Simulation summary

Crystal  Symmetry  Case  Functional  Surface energy γ [J/m^2]
rhombohedral TlRbI$_2$(11$\bar{2}$0)  No. 160  film 14.7 angstroms in thickness  GGA-PBEsol  0.1